Task: estimate the r2SCAN+D4 result for RhTeCl (Pmmn).
Answer: formation energy from the elements -0.64 eV atom⁻¹

Task: estimate the r²SCAN result for Pd2USi2 (I4/mmm, #139).
Answer: formation energy from the elements -0.74 eV atom⁻¹